* La2SnS [P63/mmc]: r2SCAN+rVV10 volumetric mass density 5.96 g/cm3, signed distance to the hull of all other phases (positive above) 181 meV/atom, cohesive energy (E_coh) 5.27 eV per atom, density of states at the Fermi level 0.88 per eV per atom